Calculated properties

1. CaHfO8Ta2 (P2, monoclinic), uniaxial strain ε = -1.6% along [001]: PBE a-axis length 5.004 Å, cell length b 5.865 Å, c 5.181 Å, ρ 7.741 g/cm3, average nearest-neighbor distance ⟨dNN⟩ 1.981 Å, shortest Ta nearest-neighbour distance 1.894 Å
2. BaCrSb2 (I4/mmm), +1.6% uniaxial strain along [001]: PBEsol DOS within ~0.2 eV of EF 0.712 states/eV per atom, largest single-site spin moment (m_max) 3.094 Bohr magnetons, ΔE vs. the undeformed cell 0.812 meV per atom, tension-positive uniaxial stress 0.683 GPa
3. lithium ditungstate (P-1, triclinic), (001) biaxial strain, ε = -1%: optB88-vdW ΔE vs. the undeformed cell 0.880 meV per atom, average in-plane normal stress (+ tensile, − compressive) -1.076 GPa
4. potassium nonachlorodimolybdate(III) (P63/mmc, hexagonal): MACE-MPA-0+D3(BJ) (machine-learned potential) C44 5.96 GPa